First-principles data

We ran Boltzmann equation in r2SCAN+U on Ba₆Ni₅O₁₅ (R32, rhombohedral) (temperature: 300) (remark: without scattering by spins) and found that its isotropically averaged lattice contribution to the thermal conductivity at 300 K (DFT+U, r2SCAN functional) is 2.15 W m-1 K-1, its smallest principal value of the lattice thermal conductivity tensor at 300 K from the Boltzmann transport equation with r²SCAN+U is 1.93 W m-1 K-1 and its ratio of maximum to minimum directional lattice thermal conductivity at 300 K from the Boltzmann transport equation with r2SCAN+U is 1.33.

We ran Boltzmann equation in r2SCAN+U on SrWO4 (P21/c) (temperature: 300) and found that its isotropically averaged lattice contribution to the thermal conductivity at 300 K (DFT+U, r2SCAN functional) is 1.16 W m-1 K-1, its smallest principal value of the lattice thermal conductivity tensor at 300 K from the Boltzmann transport equation with r²SCAN+U is 0.89 W m-1 K-1, its ratio of maximum to minimum directional lattice thermal conductivity at 300 K from the Boltzmann transport equation with r2SCAN+U is 1.50, its average frequency-normalised phonon broadening at 300 K at the r2SCAN+U level is 3.8 % and its coherence fraction κC/κL at 300 K (r2SCAN+U, BTE) is 43.34 %. As measured, SrWO4 (I41/a) has a thermal conductivity of 3 W/(m K) (single crystal, 298 K).

We ran Boltzmann equation in r2SCAN+U on ilmenite-type MgMnO₃ (temperature: 300) (remark: without scattering by spins) and found that its isotropically averaged lattice contribution to the thermal conductivity at 300 K (DFT+U, r2SCAN functional) is 22.4 W m-1 K-1, its smallest principal value of the lattice thermal conductivity tensor at 300 K from the Boltzmann transport equation with r²SCAN+U is 18.26 W m-1 K-1 and its ratio of maximum to minimum directional lattice thermal conductivity at 300 K from the Boltzmann transport equation with r2SCAN+U is 1.34.

We ran Boltzmann equation in r2SCAN+U on Cs₄KBaNi₆O₁₂ (P1̄, triclinic) (temperature: 300) (remark: without scattering by spins) and found that its isotropically averaged lattice contribution to the thermal conductivity at 300 K (DFT+U, r2SCAN functional) is 1.79 W m-1 K-1, its smallest principal value of the lattice thermal conductivity tensor at 300 K from the Boltzmann transport equation with r²SCAN+U is 0.81 W m-1 K-1 and its ratio of maximum to minimum directional lattice thermal conductivity at 300 K from the Boltzmann transport equation with r2SCAN+U is 4.33.

We ran Boltzmann equation in r2SCAN+U on ferric antimonate (FeSbO₄) (Cmmm, orthorhombic) (temperature: 300) (remark: without scattering by spins) and found that its isotropically averaged lattice contribution to the thermal conductivity at 300 K (DFT+U, r2SCAN functional) is 29.2 W m-1 K-1, its smallest principal value of the lattice thermal conductivity tensor at 300 K from the Boltzmann transport equation with r²SCAN+U is 18.26 W m-1 K-1 and its ratio of maximum to minimum directional lattice thermal conductivity at 300 K from the Boltzmann transport equation with r2SCAN+U is 2.29.

When MgNi(BO₃)₂ (R3̄, rhombohedral) (temperature: 300) is calculated with Boltzmann equation in r2SCAN+U, the isotropically averaged lattice contribution to the thermal conductivity at 300 K (DFT+U, r2SCAN functional) is 25.4 W m-1 K-1, the smallest principal value of the lattice thermal conductivity tensor at 300 K from the Boltzmann transport equation with r²SCAN+U is 15.20 W m-1 K-1, the ratio of maximum to minimum directional lattice thermal conductivity at 300 K from the Boltzmann transport equation with r2SCAN+U is 2.01, the r2SCAN+U BTE mode-averaged phonon linewidth normalized by frequency at 300 K is 0.70 % and the coherence fraction κC/κL at 300 K (r2SCAN+U, BTE) is 1.16 %.

When BeCo₂O₄ (Fd3̄m, cubic) (temperature: 300) is calculated with Boltzmann equation in r2SCAN+U, the isotropically averaged lattice contribution to the thermal conductivity at 300 K (DFT+U, r2SCAN functional) is 78.5 W m-1 K-1, the smallest principal value of the lattice thermal conductivity tensor at 300 K from the Boltzmann transport equation with r²SCAN+U is 78.52 W m-1 K-1, the ratio of maximum to minimum directional lattice thermal conductivity at 300 K from the Boltzmann transport equation with r2SCAN+U is 1.00, the r2SCAN+U BTE mode-averaged phonon linewidth normalized by frequency at 300 K is 0.22 % and the coherence fraction κC/κL at 300 K (r2SCAN+U, BTE) is 0.50 %.

When SrHfV₂O₈ (P1̄, triclinic) (temperature: 300) is calculated with Boltzmann equation in r2SCAN+U, the isotropically averaged lattice contribution to the thermal conductivity at 300 K (DFT+U, r2SCAN functional) is 2.57 W m-1 K-1, the smallest principal value of the lattice thermal conductivity tensor at 300 K from the Boltzmann transport equation with r²SCAN+U is 1.76 W m-1 K-1, the ratio of maximum to minimum directional lattice thermal conductivity at 300 K from the Boltzmann transport equation with r2SCAN+U is 1.78, the average frequency-normalised phonon broadening at 300 K at the r2SCAN+U level is 2.5 % and the coherence fraction κC/κL at 300 K (r2SCAN+U, BTE) is 23.22 %.

We ran Boltzmann equation in r2SCAN+U on CuPdO₂ (I4₁22, tetragonal) (temperature: 300) (remark: without scattering by spins) and found that its isotropically averaged lattice contribution to the thermal conductivity at 300 K (DFT+U, r2SCAN functional) is 60.7 W m-1 K-1, its smallest principal value of the lattice thermal conductivity tensor at 300 K from the Boltzmann transport equation with r²SCAN+U is 58.29 W m-1 K-1 and its ratio of maximum to minimum directional lattice thermal conductivity at 300 K from the Boltzmann transport equation with r2SCAN+U is 1.06.

When NiMo(BO₃)₂ (R3̄, rhombohedral) (temperature: 300) is calculated with Boltzmann equation in r2SCAN+U (remark: without scattering by spins), the isotropically averaged lattice contribution to the thermal conductivity at 300 K (DFT+U, r2SCAN functional) is 17.4 W m-1 K-1, the smallest principal value of the lattice thermal conductivity tensor at 300 K from the Boltzmann transport equation with r²SCAN+U is 14.94 W m-1 K-1 and the ratio of maximum to minimum directional lattice thermal conductivity at 300 K from the Boltzmann transport equation with r2SCAN+U is 1.24.

We ran Boltzmann equation in r2SCAN+U on Nd₃Ni₂TaO₉ (P2₁/c, monoclinic) (remark: without scattering by spins) and found that its isotropically averaged lattice contribution to the thermal conductivity at 300 K (DFT+U, r2SCAN functional) is 3.11 W m-1 K-1.

We ran Boltzmann equation in r2SCAN+U on FeAlF6 (R-3) (temperature: 300) (remark: without scattering by spins) and found that its isotropically averaged lattice contribution to the thermal conductivity at 300 K (DFT+U, r2SCAN functional) is 9.20 W m-1 K-1, its smallest principal value of the lattice thermal conductivity tensor at 300 K from the Boltzmann transport equation with r²SCAN+U is 7.99 W m-1 K-1 and its ratio of maximum to minimum directional lattice thermal conductivity at 300 K from the Boltzmann transport equation with r2SCAN+U is 1.44.

We ran Boltzmann equation in r2SCAN+U on BiNiO3 (P-1) (temperature: 300) (remark: without scattering by spins) and found that its isotropically averaged lattice contribution to the thermal conductivity at 300 K (DFT+U, r2SCAN functional) is 3.21 W m-1 K-1, its smallest principal value of the lattice thermal conductivity tensor at 300 K from the Boltzmann transport equation with r²SCAN+U is 2.64 W m-1 K-1 and its ratio of maximum to minimum directional lattice thermal conductivity at 300 K from the Boltzmann transport equation with r2SCAN+U is 1.48.

When CsCuO (I4/mmm, tetragonal) (temperature: 300) is calculated with Boltzmann equation in r2SCAN+U, the isotropically averaged lattice contribution to the thermal conductivity at 300 K (DFT+U, r2SCAN functional) is 1.21 W m-1 K-1, the smallest principal value of the lattice thermal conductivity tensor at 300 K from the Boltzmann transport equation with r²SCAN+U is 1.15 W m-1 K-1, the ratio of maximum to minimum directional lattice thermal conductivity at 300 K from the Boltzmann transport equation with r2SCAN+U is 1.15, the r2SCAN+U BTE mode-averaged phonon linewidth normalized by frequency at 300 K is 4.40 % and the coherence fraction κC/κL at 300 K (r2SCAN+U, BTE) is 12.00 %.

We ran Boltzmann equation in r2SCAN+U on MgNiO₃ (R3̄, rhombohedral) (temperature: 300) and found that its isotropically averaged lattice contribution to the thermal conductivity at 300 K (DFT+U, r2SCAN functional) is 24.5 W m-1 K-1, its smallest principal value of the lattice thermal conductivity tensor at 300 K from the Boltzmann transport equation with r²SCAN+U is 18.81 W m-1 K-1, its ratio of maximum to minimum directional lattice thermal conductivity at 300 K from the Boltzmann transport equation with r2SCAN+U is 1.45, its r2SCAN+U BTE mode-averaged phonon linewidth normalized by frequency at 300 K is 0.72 % and its coherence fraction κC/κL at 300 K (r2SCAN+U, BTE) is 1.07 %.

When NiMn(BO₃)₂ (R3̄, rhombohedral) (temperature: 300) is calculated with Boltzmann equation in r2SCAN+U (remark: without scattering by spins), the isotropically averaged lattice contribution to the thermal conductivity at 300 K (DFT+U, r2SCAN functional) is 23.9 W m-1 K-1, the smallest principal value of the lattice thermal conductivity tensor at 300 K from the Boltzmann transport equation with r²SCAN+U is 18.77 W m-1 K-1 and the ratio of maximum to minimum directional lattice thermal conductivity at 300 K from the Boltzmann transport equation with r2SCAN+U is 1.41.

We ran Boltzmann equation in r2SCAN+U on WBO₄ (I4₁/amd, tetragonal) (temperature: 300) (remark: without scattering by spins) and found that its isotropically averaged lattice contribution to the thermal conductivity at 300 K (DFT+U, r2SCAN functional) is 45.3 W m-1 K-1, its smallest principal value of the lattice thermal conductivity tensor at 300 K from the Boltzmann transport equation with r²SCAN+U is 39.33 W m-1 K-1 and its ratio of maximum to minimum directional lattice thermal conductivity at 300 K from the Boltzmann transport equation with r2SCAN+U is 1.45.

When Ti5V2O13 (P-1) (temperature: 300) is calculated with Boltzmann equation in r2SCAN+U (remark: without scattering by spins), the isotropically averaged lattice contribution to the thermal conductivity at 300 K (DFT+U, r2SCAN functional) is 3.82 W m-1 K-1, the smallest principal value of the lattice thermal conductivity tensor at 300 K from the Boltzmann transport equation with r²SCAN+U is 3.43 W m-1 K-1 and the ratio of maximum to minimum directional lattice thermal conductivity at 300 K from the Boltzmann transport equation with r2SCAN+U is 1.29.

We ran Boltzmann equation in r2SCAN+U on Mg₄VO₅ (R3̄m, rhombohedral) (temperature: 300) (remark: without scattering by spins) and found that its isotropically averaged lattice contribution to the thermal conductivity at 300 K (DFT+U, r2SCAN functional) is 27.0 W m-1 K-1, its smallest principal value of the lattice thermal conductivity tensor at 300 K from the Boltzmann transport equation with r²SCAN+U is 19.11 W m-1 K-1 and its ratio of maximum to minimum directional lattice thermal conductivity at 300 K from the Boltzmann transport equation with r2SCAN+U is 1.62.

When delafossite copper indium oxide (temperature: 300) is calculated with Boltzmann equation in r2SCAN+U, the isotropically averaged lattice contribution to the thermal conductivity at 300 K (DFT+U, r2SCAN functional) is 30.6 W m-1 K-1, the smallest principal value of the lattice thermal conductivity tensor at 300 K from the Boltzmann transport equation with r²SCAN+U is 26.80 W m-1 K-1, the ratio of maximum to minimum directional lattice thermal conductivity at 300 K from the Boltzmann transport equation with r2SCAN+U is 1.43, the r2SCAN+U BTE mode-averaged phonon linewidth normalized by frequency at 300 K is 1.10 % and the coherence fraction κC/κL at 300 K (r2SCAN+U, BTE) is 0.35 %.

We ran Boltzmann equation in r2SCAN+U on Mg₈Ni₅O₁₄ (P1̄, triclinic) (temperature: 300) (remark: without scattering by spins) and found that its isotropically averaged lattice contribution to the thermal conductivity at 300 K (DFT+U, r2SCAN functional) is 10.68 W m-1 K-1, its smallest principal value of the lattice thermal conductivity tensor at 300 K from the Boltzmann transport equation with r²SCAN+U is 10.06 W m-1 K-1 and its ratio of maximum to minimum directional lattice thermal conductivity at 300 K from the Boltzmann transport equation with r2SCAN+U is 1.12.

We ran Boltzmann equation in r2SCAN+U on Cu₅V₂O₈ (P1̄, triclinic) (temperature: 300) (remark: without scattering by spins) and found that its isotropically averaged lattice contribution to the thermal conductivity at 300 K (DFT+U, r2SCAN functional) is 1.26 W m-1 K-1, its smallest principal value of the lattice thermal conductivity tensor at 300 K from the Boltzmann transport equation with r²SCAN+U is 0.73 W m-1 K-1 and its ratio of maximum to minimum directional lattice thermal conductivity at 300 K from the Boltzmann transport equation with r2SCAN+U is 2.50.

We ran Boltzmann equation in r2SCAN+U on Na₂PbNiO₄ (I2₁2₁2₁, orthorhombic) (temperature: 300) (remark: without scattering by spins) and found that its isotropically averaged lattice contribution to the thermal conductivity at 300 K (DFT+U, r2SCAN functional) is 3.76 W m-1 K-1.

When Cu2Ta2Nb2O11 (C2/c) (temperature: 300) is calculated with Boltzmann equation in r2SCAN+U, the isotropically averaged lattice contribution to the thermal conductivity at 300 K (DFT+U, r2SCAN functional) is 2.39 W m-1 K-1, the smallest principal value of the lattice thermal conductivity tensor at 300 K from the Boltzmann transport equation with r²SCAN+U is 1.92 W m-1 K-1, the ratio of maximum to minimum directional lattice thermal conductivity at 300 K from the Boltzmann transport equation with r2SCAN+U is 1.67, the average frequency-normalised phonon broadening at 300 K at the r2SCAN+U level is 3.2 % and the coherence fraction κC/κL at 300 K (r2SCAN+U, BTE) is 28.99 %.

When B-divanadium pentoxide (temperature: 300) is calculated with Boltzmann equation in r2SCAN+U, the isotropically averaged lattice contribution to the thermal conductivity at 300 K (DFT+U, r2SCAN functional) is 6.90 W m-1 K-1, the smallest principal value of the lattice thermal conductivity tensor at 300 K from the Boltzmann transport equation with r²SCAN+U is 5.11 W m-1 K-1, the ratio of maximum to minimum directional lattice thermal conductivity at 300 K from the Boltzmann transport equation with r2SCAN+U is 1.78, the average frequency-normalised phonon broadening at 300 K at the r2SCAN+U level is 2.3 % and the coherence fraction κC/κL at 300 K (r2SCAN+U, BTE) is 9.98 %. When V2O5 (Pmmn) is measured, the thermal conductivity is 4.4 W/(m K) (298 K).

We ran Boltzmann equation in r2SCAN+U on MgMnAl₂O₆ (R3, rhombohedral) (temperature: 300) (remark: without scattering by spins) and found that its isotropically averaged lattice contribution to the thermal conductivity at 300 K (DFT+U, r2SCAN functional) is 23.6 W m-1 K-1, its smallest principal value of the lattice thermal conductivity tensor at 300 K from the Boltzmann transport equation with r²SCAN+U is 22.19 W m-1 K-1 and its ratio of maximum to minimum directional lattice thermal conductivity at 300 K from the Boltzmann transport equation with r2SCAN+U is 1.19.

We ran Boltzmann equation in r2SCAN+U on WBO₃ (R3̄c, rhombohedral) (temperature: 300) (remark: without scattering by spins) and found that its isotropically averaged lattice contribution to the thermal conductivity at 300 K (DFT+U, r2SCAN functional) is 35.2 W m-1 K-1, its smallest principal value of the lattice thermal conductivity tensor at 300 K from the Boltzmann transport equation with r²SCAN+U is 33.56 W m-1 K-1 and its ratio of maximum to minimum directional lattice thermal conductivity at 300 K from the Boltzmann transport equation with r2SCAN+U is 1.07.

We ran Boltzmann equation in r2SCAN+U on nickel(II) dichromate (NiCr₂O₇) (P1̄, triclinic) (temperature: 300) (remark: without scattering by spins) and found that its isotropically averaged lattice contribution to the thermal conductivity at 300 K (DFT+U, r2SCAN functional) is 1.75 W m-1 K-1, its smallest principal value of the lattice thermal conductivity tensor at 300 K from the Boltzmann transport equation with r²SCAN+U is 1.39 W m-1 K-1 and its ratio of maximum to minimum directional lattice thermal conductivity at 300 K from the Boltzmann transport equation with r2SCAN+U is 1.43.

When trirutile Ta₂VO₆ (temperature: 300) is calculated with Boltzmann equation in r2SCAN+U (remark: without scattering by spins), the isotropically averaged lattice contribution to the thermal conductivity at 300 K (DFT+U, r2SCAN functional) is 9.91 W m-1 K-1, the smallest principal value of the lattice thermal conductivity tensor at 300 K from the Boltzmann transport equation with r²SCAN+U is 9.15 W m-1 K-1 and the ratio of maximum to minimum directional lattice thermal conductivity at 300 K from the Boltzmann transport equation with r2SCAN+U is 1.12.

We ran Boltzmann equation in r2SCAN+U on PbCu2O2 (C2/c) (temperature: 300) and found that its isotropically averaged lattice contribution to the thermal conductivity at 300 K (DFT+U, r2SCAN functional) is 2.68 W m-1 K-1, its smallest principal value of the lattice thermal conductivity tensor at 300 K from the Boltzmann transport equation with r²SCAN+U is 2.35 W m-1 K-1, its ratio of maximum to minimum directional lattice thermal conductivity at 300 K from the Boltzmann transport equation with r2SCAN+U is 1.36, its r2SCAN+U BTE mode-averaged phonon linewidth normalized by frequency at 300 K is 2.40 % and its coherence fraction κC/κL at 300 K (r2SCAN+U, BTE) is 6.00 %.

We ran Boltzmann equation in r2SCAN+U on MgNiO₂ (I4₁/amd, tetragonal) (temperature: 300) (remark: without scattering by spins) and found that its isotropically averaged lattice contribution to the thermal conductivity at 300 K (DFT+U, r2SCAN functional) is 37.0 W m-1 K-1, its smallest principal value of the lattice thermal conductivity tensor at 300 K from the Boltzmann transport equation with r²SCAN+U is 35.74 W m-1 K-1 and its ratio of maximum to minimum directional lattice thermal conductivity at 300 K from the Boltzmann transport equation with r2SCAN+U is 1.05.

When V₃B₇O₁₃I (F4̄3c, cubic) (temperature: 300) is calculated with Boltzmann equation in r2SCAN+U (remark: without scattering by spins), the isotropically averaged lattice contribution to the thermal conductivity at 300 K (DFT+U, r2SCAN functional) is 3.29 W m-1 K-1, the smallest principal value of the lattice thermal conductivity tensor at 300 K from the Boltzmann transport equation with r²SCAN+U is 3.29 W m-1 K-1 and the ratio of maximum to minimum directional lattice thermal conductivity at 300 K from the Boltzmann transport equation with r2SCAN+U is 1.00.